| Compound | Space group | System | Theory | Distance from the Br atom to its nearest neighbour, Y (charge -4) [Å] | Displacement of the Br atom from the lattice site (charge -4) [Å] |
|---|---|---|---|---|---|
| orthorhombic YF3 | Pnma | Br on F's site, on the 4c site with 3 Y + 8 F neighbours at a mean 2.63 Å | r2SCAN | 2.70 | 0.34 |